r2SCAN meta-GGA predicts that MgScAlHfO6 (R3, no. 146) (constrained to the MgAlGaHfO6 lattice) has a second-order elastic constant C33 of 319.1 GPa, a second-order elastic constant C44 of 108.4 GPa, a ν_VRH of 0.308, an aggregate compressional wave velocity V_P of 7.960 km s⁻¹, a transverse elastic wave velocity in the polycrystal of 4.194 km s⁻¹ and a Θ_D (elastic) of 646.1 K.
DFT (PBEsol) gives MgAl2GeO6 (R3) a second-order elastic constant C33 of 389.0 GPa, a second-order elastic constant C44 of 116.1 GPa, a ν_VRH of 0.253, an aggregate compressional wave velocity V_P of 9.196 km s⁻¹, a transverse elastic wave velocity in the polycrystal of 5.288 km s⁻¹ and a Θ_D (elastic) of 837.4 K.
r2SCAN meta-GGA predicts that Y2As (P4/nmm, no. 129) has a second-order elastic constant C33 of 178.6 GPa, a second-order elastic constant C44 of 47.52 GPa, a ν_VRH of 0.222, an aggregate compressional wave velocity V_P of 4.963 km s⁻¹, a transverse elastic wave velocity in the polycrystal of 2.968 km s⁻¹ and a Θ_D (elastic) of 335.5 K.
r2SCAN meta-GGA gives Co3Pd2Si5 (P4/mmm, no. 123) a second-order elastic constant C33 of 251.0 GPa, a second-order elastic constant C44 of 19.71 GPa, a ν_VRH of 0.431, an aggregate compressional wave velocity V_P of 5.689 km s⁻¹, a transverse elastic wave velocity in the polycrystal of 1.983 km s⁻¹ and a Θ_D (elastic) of 295.1 K.
HSE06 hybrid DFT predicts that HfTa2N (P4/nmm, no. 129) has a second-order elastic constant C33 of 389.4 GPa, a second-order elastic constant C44 of 103.0 GPa, a ν_VRH of 0.322, an aggregate compressional wave velocity V_P of 4.811 km s⁻¹, a transverse elastic wave velocity in the polycrystal of 2.467 km s⁻¹ and a Θ_D (elastic) of 332.5 K.
DFT (PBEsol) gives Sc4ZrAg (P4/mmm, no. 123) a second-order elastic constant C33 of 97.20 GPa, a second-order elastic constant C44 of 49.41 GPa, a ν_VRH of 0.295, an aggregate compressional wave velocity V_P of 4.823 km s⁻¹, a transverse elastic wave velocity in the polycrystal of 2.599 km s⁻¹ and a Θ_D (elastic) of 308.2 K.
HSE06 hybrid DFT gives Ca4AsS2Cl (I4/mmm, no. 139) a second-order elastic constant C33 of 89.13 GPa, a second-order elastic constant C44 of 28.75 GPa, a ν_VRH of 0.217, an aggregate compressional wave velocity V_P of 5.806 km s⁻¹, a transverse elastic wave velocity in the polycrystal of 3.490 km s⁻¹ and a Θ_D (elastic) of 395.6 K.
DFT (PBEsol) predicts that Sr2TaO4 (I4/mmm) has a second-order elastic constant C33 of 247.0 GPa, a second-order elastic constant C44 of 50.63 GPa, a ν_VRH of 0.311, an aggregate compressional wave velocity V_P of 5.714 km s⁻¹, a transverse elastic wave velocity in the polycrystal of 2.990 km s⁻¹ and a Θ_D (elastic) of 409.2 K.